With vdW-DF3-opt2, we obtain for Cs2NaP [P63/mmc] a calculated E$_g$^dir of 0.483 eV.

Calculations on HgZn5S5Se [P3m1] with WC yield a hole effective mass (harmonic mean over directions) of 0.427 m_e.